Simulation summary

HSE predicts that Ba2NiAuAs2 (P-6m2) has a mean density of states in a window of roughly ±0.2 eV centred on E_F of 0.219 states/eV per atom.
r²SCAN gives Cd₃Mg₃S₂Se₄ (#164) a volume of 20.8 Å³ per atom.
r²SCAN predicts that Pt₂CoAl₃ (#123) (-1.5% axial strain in the [110] direction) has a mean density of states in a window of roughly ±0.2 eV centred on E_F of 0.401 states/eV per atom, a ΔE vs. the undeformed cell of 1.528 meV per atom and a stress along the uniaxial loading direction (positive for tension) of -2.723 GPa.
HSE gives In2Al3P2Sb3 (R3m) (at 2 GPa) a volume of 26.9 Å³ per atom.
DFT-LDA gives In₂Al₃P₄Sb (#160) (+2% (112̄0) biaxial strain, out-of-plane dimension fixed) a ΔE vs. the undeformed cell of 9.905 meV per atom and a mean in-plane stress σ_∥ (positive = tensile) of 3.198 GPa.
HLE16 predicts that Ba₂AgAs (#166) (remark: doubtful) has a hole eff. mass (directional harmonic avg.) of 1.348 m_0.
GGA-PBEsol predicts that LiN3 (C2/m) has a lowest optical phonon frequency at Γ (imaginary shown as negative) of 115.0 cm^-1.
HSE predicts that osbornite (TiN) ((111) biaxial strain, ε = +2%) has a mean density of states in a window of roughly ±0.2 eV centred on E_F of 0.332 states/eV per atom, a ⟨v_F⟩ of 8.892 10⁵ m/s, a ΔE vs. the undeformed cell of 14.44 meV per atom and a mean in-plane stress σ_∥ (positive = tensile) of 11.93 GPa.
HSE gives Sc2InY2N5 (I4mm) a D_calc of 5.815 g/cm³, a mean nearest-neighbour (NN) spacing of 2.277 Å, a lattice parameter a of 3.325 Å, a c-axis lattice parameter of 23.38 Å and a ⟨d⟩ from the Y site to its 6 NNs of 2.357 Å.
SCAN+rVV10 predicts that Mo₂N (#166) (P = 8 GPa) has a mean density of states in a window of roughly ±0.2 eV centred on E_F of 0.526 states/eV per atom and a ⟨v_F⟩ of 4.206 10⁵ m/s.
HSE gives Na2Te (P4/nmm) a calculated bandgap energy of 2.36 eV.
GGA-PBEsol predicts that VFe₃Se₄ (#215) has a c44 of 5.20 GPa, a largest local spin magnetic moment μ_spin of 2.848 μB, a Poisson's ratio from the Hill-averaged bulk and shear moduli of 0.359, a longitudinal sound speed in the polycrystalline material of 2.827 km/s, a speed of sound (shear waves, polycrystal) of 1.325 km/s and an elastic-constant Debye temperature T_D of 163.1 K.
vdW-DF predicts that WGe₂ (#139) ((001) biaxial strain, ε = +2%) has a mean density of states in a window of roughly ±0.2 eV centred on E_F of 0.350 states/eV per atom, a ⟨v_F⟩ of 4.081 10⁵ m/s, a ΔE vs. the undeformed cell of 11.83 meV per atom and a mean in-plane stress σ_∥ (positive = tensile) of 5.641 GPa.
N12 gives LaTi₂Zn (#99) a ΔH_f of 0.05 eV atom⁻¹.
r²SCAN predicts that CsLiTeO₄ (#216) has a low-frequency dielectric constant of 8.6.
PET-OMat-S (machine-learned potential) predicts that SrCaN2H (P-1) has a B_0 of 46 GPa.